First-principles data

crystal & system & method & remark & total hafnium spin population [electrons] & total oxygen spin population [electrons] & total sulfur spin population [electrons] \\
\hline
baddeleyite-type hafnia & v_O–S_O, charge -1, spin 1/2, on the O site with 3 Hf at a mean 2.08 Å and the O site with 3 Hf at a mean 2.08 Å, about C1 symmetry & DD-PBE0 on HSE06 geometries & this charge is never the stable one & 0.68 & 0.29 & 0.04 \\